Computed values

1. orthorhombic iron zirconium oxide (Fe2ZrO5) in Cmcm, neutral Fe vacancy (VFe), 48-atom cell: DD-RSH-CAM (remark: doubtful) calculated largest spacing between adjacent energy levels near the Fermi level 2.492 eV
2. Tl2ReCl6 in Fm-3m, (111) surface, 16.9 Å film: DFT (PBEsol) (remark: not the ground state) electron affinity χ 4.91 eV